First-principles data

MgV2O5 [#63]; LDA+U; largest spin moment on one atom: 1.028 μB
(100) Zr2FeSi2 surface [#127], 9.2 Å thick layer; optB88-vdW (remark: doubtful: it includes the strain energy of another functional's geometry); surface energy: 2.2 J/m2